First-principles data

(101) face of low cristobalite (SiO2), initially with 4.9 surface F atoms/nm², following HF uptake of 4.9 molecules/nm², 1.63 nm² slab cell by r2SCAN+rVV10 (remark: a rebuilt layer, which a real surface needn't reach; from a provisional projection) -> mean H-O ICOHP for added hydrogen bonded to 1 O -9.13 eV, ICOBI-derived mean bond order of H–O bonds formed by added H having 1 O in the first coordination shell 0.75